Computed values

Within r2SCAN, La6Zn2C (space group No. 14) is found to have a magnetic moment per atom of 0.0 μB/atom.

Cu3TiF8 (space group C222) was studied in r2SCAN+U, where its magnetic moment per atom equals 0.1 μB/atom.

VSbO2 (space group No. 12) was studied in r2SCAN+U, where its magnetic moment per atom equals 0.5 μB/atom.

Within r2SCAN, Cs2Pa3IrO12 (space group No. 12) is found to have a magnetic moment per atom of 0.0 μB/atom.

Within r2SCAN, Na3Eu(PO4)2 (space group No. 12) is found to have a magnetic moment per atom of 0.0 μB/atom.

Within r2SCAN, LuFe6Sn6 (space group P6/mmm) is found to have a magnetic moment per atom of 0.0 μB/atom.

Within r2SCAN, ZnMnInS4 (space group No. 74) is found to have a magnetic moment per atom of 0.6 μB/atom.

Rb3CrH6 (space group No. 225) was studied in r2SCAN, where its magnetic moment per atom equals 0.0 μB/atom.

Within r2SCAN+U, Sr3CuNb2O9 (space group No. 12) is found to have a magnetic moment per atom of 0.0 μB/atom.

Within r2SCAN+U+rVV10, Fe2PdCl6 (space group No. 15) is found to have a magnetic moment per atom of 0.0 μB/atom.

Within r2SCAN, Sc4CoRu2Ga (space group No. 166) is found to have a magnetic moment per atom of 0.0 μB/atom.

Within r2SCAN, V6CrAl (space group Amm2) is found to have a magnetic moment per atom of 0.0 μB/atom.

SrAg2PbCl8 (space group P-1) was studied in r2SCAN+rVV10, where its magnetic moment per atom equals 0.0 μB/atom.

Sc6SbTe2 (space group No. 62) was studied in r2SCAN, where its magnetic moment per atom equals 0.1 μB/atom.

Within r2SCAN, Bi6NbO12 (space group No. 148) is found to have a magnetic moment per atom of 0.0 μB/atom.

Within r2SCAN, RuIrF6 (space group R-3) is found to have a magnetic moment per atom of 0.1 μB/atom.

Y4PdGa (space group No. 15) was studied in r2SCAN, where its magnetic moment per atom equals 0.1 μB/atom.

USn2Se4 (space group Pbam) was studied in r2SCAN+rVV10, where its magnetic moment per atom equals 0.3 μB/atom.

MgHf3Ir4 (space group No. 166) was studied in r2SCAN, where its magnetic moment per atom equals 0.2 μB/atom.

FeCoSb6 (space group No. 12) was studied in r2SCAN, where its magnetic moment per atom equals 0.0 μB/atom.

Within r2SCAN+rVV10, KHg2SeBr8 (space group No. 2) is found to have a magnetic moment per atom of 0.0 μB/atom.

Hf4CoPdP2 (space group Pm) was studied in r2SCAN, where its magnetic moment per atom equals 0.0 μB/atom.

MnFeO4 (space group P2/c) was studied in r2SCAN+U, where its magnetic moment per atom equals 1.2 μB/atom.

Zr4CoGa3 (space group No. 25) was studied in r2SCAN, where its magnetic moment per atom equals 0.0 μB/atom.

ZnMnSeS (space group R3m) was studied in r2SCAN, where its magnetic moment per atom equals 0.0 μB/atom.

Within r2SCAN+U, Mg14NiCoO16 (space group P4/mmm) is found to have a magnetic moment per atom of 0.0 μB/atom.

Within r2SCAN, Gd2RhAu (space group No. 38) is found to have a magnetic moment per atom of 3.7 μB/atom.

Within r2SCAN, SrPdNpS3 (space group No. 11) is found to have a magnetic moment per atom of 0.6 μB/atom.

MgMn5Ti(PO4)6 (space group No. 1) was studied in r2SCAN+U, where its magnetic moment per atom equals 0.4 μB/atom.

C8H4CuN2O4 (space group No. 62) was studied in r2SCAN+rVV10, where its magnetic moment per atom equals 0.0 μB/atom.

Within r2SCAN+U+rVV10, MnICl3 (space group P21/c) is found to have a magnetic moment per atom of 0.0 μB/atom.

Rb2KAmCl6 (space group No. 166) was studied in r2SCAN+rVV10, where its magnetic moment per atom equals 0.6 μB/atom.